Computed values

SevenNet-0 (machine-learned potential) gives Ni₂AuSn₂ (P3m1) an elastic stiffness constant C44 of 17.56 GPa, a polycrystalline Poisson's ratio ν (Hill average) of 0.428, a polycrystalline longitudinal sound velocity of 3.706 km/s, a transverse sound velocity vt of the polycrystalline aggregate of 1.316 km/s and a ΘD (elastic) of 171.4 K.
PBEsol gives a (11-20)-oriented Bi₂AsS surface (R-3m) (8.0 Å thick film) a N(E) within ~0.2 eV of EF of 0.373 states/eV per atom.
PBEsol+DMFT predicts that a slab cut parallel to the (100) plane of Ti₂Pd₂Ag (around 15 Å in thickness, indices relative to the ordered structure's axes, outermost Pd exchanged for Au) has a largest lasting magnetic moment of any d shell in the paramagnetic regime of 0.763 μ_B, a largest unscreened (instantaneous) d-shell local moment of 1.825 μ_B and a quasiparticle mass renormalization of 1.391.
SOGGA gives the (110) surface of Sn5S6 (C2/m) (11.8 Å film) (remark: doubtful: the cells may differ in a second way, such as a distortion that only some of them made, so their differences needn't come from the stated change) an E_vac − E_VBM of 5.0 eV.
PET-OMat-S (machine-learned potential) gives substitutional sulfur on the chlorine site (S(Cl)) (site 2 of 2) in nickel dichloride (P6₃mc) (substitution level 1/16) (remark: doubtful: it includes the strain energy of another functional's geometry) a ΔE_sub of 1.6 eV.
r²SCAN gives substitutional phosphorus on the carbon site (P(C)) in Sc₃InC (R-3m) (substitution level 1/7) a ΔE_sub of -0.3 eV.
r²SCAN predicts that Ir₂Rh (Immm) has a length of lattice vector a of 2.708 Å, a b of 3.829 Å, a lattice constant c of 8.113 Å, a ρ_calc of 19.24 g/cc, a mean distance to the closest neighbouring atom of 2.692 Å and a shortest interatomic distance of 2.692 Å.
r²SCAN predicts that CaSn₃Se₄ (Pm-3m) has a calculated bandgap energy of 0.0 eV.
r²SCAN predicts that Pd substituting for Pt (8-fold site) in LaPt4Ga6 (P-6m2) (1 in 12) has a length of lattice vector a of 7.373 Å, a lattice constant c of 4.046 Å, an average of the 8 shortest interatomic distances from the doping site of 2.676 Å and a relative change in volume per atom of -0.004 %.
HSEsol predicts that the (100) surface of ThIrSi3 (I4mm) (4.2 Å film) has a N(E) within ~0.2 eV of EF of 0.396 states/eV per atom.
PBEsol+SOC predicts that Pt substituting for Sc in 2H-ScCuO2 (P63/mmc) (1 in 8) has a M_tot per cell of 0.980 μ_B, a highest spin magnetic moment among all atomic sites of 0.516 μ_B and a largest single-atom μ_orb (magnitude) of 0.248 μ_B.
sX-LDA predicts that alpha-PbO2-type magnesium difluoride has a calculated bandgap energy of 9.6 eV. As measured, MgF2 (P42/mnm) has a band gap of 12.2 eV.
HSEsol+SOC predicts that a (100)-oriented marcasite-type ruthenium dinitride surface (8.1 Å thick film) has a work function of 4.6 eV.
LDA (VWN) predicts that FeCo₂Ge₂ (Pmma) has a N(E) within ~0.4 eV of EF of 0.922 states/eV per atom, a spin polarization around the Fermi energy of -32.43 % and a highest spin magnetic moment among all atomic sites of 2.182 μ_B.
PBEsol gives substitutional zinc on the iron site (Zn(Fe)) in MnFeSi₂ (P4/mmm) (substitution level 1/8) a ΔE_sub of 2.4 eV.
r²SCAN gives neutral scandium on the magnesium site (Sc(Mg)) in MgSc₂InN (P4/mmm) (30-atom supercell, referenced to the pure elements) an energy of formation of -1.1 eV.